{"compound": "U2RhSi3", "space_group": "P6/mmm", "method": "r2SCAN", "worst-axis resistivity scaling figure of merit ρ_0 × λ [×10⁻¹⁶ Ω m²]": 33.5}
{"compound": "CoIr2Rh", "space_group": "I-4m2", "method": "r2SCAN", "worst-axis resistivity scaling figure of merit ρ_0 × λ [×10⁻¹⁶ Ω m²]": 13.9}
{"compound": "C2Fe17Y2", "space_group": "C2/m", "method": "r2SCAN", "worst-axis resistivity scaling figure of merit ρ_0 × λ [×10⁻¹⁶ Ω m²]": 30.1, "spin polarization of the current [%]": 66}
{"compound": "Fe3Ni2", "space_group": "P4/mmm", "method": "r2SCAN", "worst-axis resistivity scaling figure of merit ρ_0 × λ [×10⁻¹⁶ Ω m²]": 11.9, "spin polarization of the current [%]": 56}